Simulation summary

Within DFT (r2SCAN), ThHg6 in P4/mmm is found to have a magnetic moment of 0.00 μB per atom.